First-principles data

monoclinic Ag5F3Br2 [C2/m], neutral vacancy on the silver sublattice (10-fold site), 30-atom supercell, elemental reference states by HSE06 (remark: doubtful: it includes the strain energy of another functional's geometry) -> defect formation enthalpy ΔH_f 1.2 eV
orthorhombic LaCrCl3F3 [Fmm2] by PBEsol -> atomic volume 24 Å3/atom
tetragonal Ti2WB2(100) slab [P4/mbm], t_film = 9.0 Å by TM -> work function 4.0 eV
rhombohedral AgCuF6(11-20) slab [R-3], t_film = 7.9 Å by HSE06 -> ionization potential 10.2 eV
monoclinic W5Mo7 [C2/m] by HSE12 -> DOS within ~0.4 eV of E_F 0.356 states/eV per atom
triclinic CuInSeS [P1] by vdW-DF2 -> enthalpy of formation -0.5 eV/atom
tetragonal MnNiN2(110) slab [I-42d], t_film = 6.0 Å by HSEsol -> theoretical bandgap energy 0.0 eV
tetragonal Zr2Ir2NiCuAl2 [P-4m2] by N12 -> DOS within ~0.4 eV of E_F 0.644 states/eV per atom
rhombohedral RuCo6 [R-3] by PBEsol -> lowest ω_opt(Γ) (< 0 if imaginary) 159.3 cm^-1
monoclinic BaNbP2O8 [C2/m], sulfur on the oxygen site (site 2 of 3), 1/24 substitution by r2SCAN -> lattice constant a 8.586 angstrom, unit-cell edge length b 5.334 angstrom, unit-cell parameter c 7.886 angstrom, ⟨d_NN⟩ at the dopant site 1.986 angstrom, change in cell volume per atom 2.578 %
orthorhombic VCoGe [Pnma] by MACE-MPA-0 (machine-learned potential) -> enthalpy of formation -0.3 eV/atom
triclinic GeSi12C3 [P1] by r2SCAN+SOC -> DOS within ~0.4 eV of E_F 0.102 states/eV per atom
orthorhombic TiNb5Co4Ni2 [Imm2] by r2SCAN -> atomic volume 14 Å3/atom
cubic Rh2NiSn(110) slab [Fm-3m], t_film = 4.3 Å by HSE06 (remark: doubtful: it includes the strain energy of another functional's geometry) -> γ_surf 1.3 J/m2
tetragonal Mn3Fe3Co2Ni2 [P4mm] by r2SCAN -> DOS within ~0.4 eV of E_F 0.896 states/eV per atom, spin polarization ratio near the Fermi energy -16.06 %, maximum atom-resolved spin moment 3.215 μ_B
breyite (calcium metasilicate), sulfur on the oxygen site (site 1 of 9), 1/36 substitution by r2SCAN (remark: doubtful: it includes the strain energy of another functional's geometry) -> substitutional energy 4.1 eV